First-principles data

Q: What does r2SCAN-D4/SMD//B3LYP-D4 give for the aqueous cleavage of the Si-C bond of Si(OH)F2-CH2SiH3 (a cluster model of SiC or SiCO) by NH2O⁻ (3 further explicit waters, etchant at 1 mol/L, associative path) (remark: this method missed its lab check; the change with temperature is unreliable)?
A: The common logarithm of the transition-state theory (TST) rate per bond per second in 1 molar etchant at 80 °C is -2.7.

Task: estimate the LC-ωPBE-D3(BJ)/SMD//B3LYP-D4 result for cleavage of the Si–O bond in Si(OSiH3)(CH3)2-OSiH3, a molecular model of low-k organosilicate glass, by the H2F3⁻ ion in water (3 additional explicit water molecules, 1 M etchant, associative mechanism) (remark: this method missed its lab check; the change with temperature is unreliable; a lower path may exist).
Answer: common logarithm of the transition-state theory (TST) rate per bond per second in 1 molar etchant at 80 °C -0.1

Task: estimate the DLPNO-CCSD(T)/CBS//B3LYP-D4 plus ωB97M-V/SMD solvation result for Si-N bond breaking by H2O (aqueous, Si3N4 cluster model Si(OH)3-NHSiH3) (associative reaction in pure water with 2 more waters included explicitly) (remark: this method missed its lab check; the change with temperature is unreliable; ωB97M-V's Si-N barriers are far below those from measured etch rates).
Answer: log10(k_Eyring/s⁻¹) per bond at 80 °C in pure water -4.1 and log10(k_Eyring/s⁻¹) per bond at 160 °C in pure water -2.8

Q: What does ωB97M-V/C-PCM//B3LYP-D4 give for the aqueous cleavage of the B-O bond of BF2-OSi(OH)3 (a cluster model of borosilicate glass) by two HF (with 3 extra water molecules treated explicitly, 1 mol L⁻¹ preassembled etchant, via an associative pathway) (remark: this method missed its lab check; the change with temperature is unreliable; rough, as its top isn't a saddle)?
A: The log10 of the Eyring rate constant per bond (s⁻¹) at 80 °C and 1 M preassociated etchant is 1.0.